{"compound": "GaSbO4 (gallium antimonate)", "space_group": "C2/m, monoclinic", "method": "r²SCAN", "average Sb-site bond length (6 nearest neighbors) [Å]": 1.985}
{"compound": "YNa2SbTe4", "space_group": "P2/m, monoclinic", "method": "GGA-PBEsol", "average Sb-site bond length (6 nearest neighbors) [Å]": 3.053}
{"compound": "Sb2TeSeS", "space_group": "C2/m, monoclinic", "method": "rev-vdW-DF2", "average Sb-site bond length (6 nearest neighbors) [Å]": 2.909}